We ran LC-ωPBE+SOC on MgGeP2 (I-42d) and found that its calculated smallest direct gap is 6.316 eV. Measurements on MgGeP2 (sphalerite, F-43m) find a band gap of 2.0 eV.
We ran PBEsol on GaNaSiO4 (I-4) and found that its min. optical phonon freq. at Γ (imag. as negative) is 124.2 1/cm.
We ran MS0 on GaHf4GeC2 (P-6m2) and found that its calculated energy gap is 0.00 eV.
We ran SG4 on CaCd2ZnTe4 (R3m) and found that its average electron effective mass is 0.10 m₀.
We ran optB88-vdW on GaLiS2 (I-42d) and found that its min. optical phonon freq. at Γ (imag. as negative) is 131.1 1/cm.
We ran HSE06+SOC on FrOsF6 (R-3m) and found that its largest local spin magnetic moment μ_spin is 2.235 μ_B and its largest magnitude of the atomic orbital moment μL is 0.142 μ_B.
When Sc2YLaGe2O10 (C2) is calculated with r2SCAN, the formation energy per atom is -3.12 eV/atom.
When Li4TeSeS4 (C2/m) is calculated with HSE06 (remark: without LO-TO splitting), the top zone-centre optical mode is 351 1/cm.